First-principles data

Formula	Symmetry	Case	Method	Remark	Distance from the K atom to its nearest neighbour, S (charge +1) [Å]	Displacement of the K atom from the lattice site (charge +1) [Å]	Distance from the K atom to its nearest neighbour, S (charge -1) [Å]	Displacement of the K atom from the lattice site (charge -1) [Å]
wurtzite CdS	P63mc	K on Cd's site	HSE06	this charge state isn't settled	2.87	1.92	2.87	0.21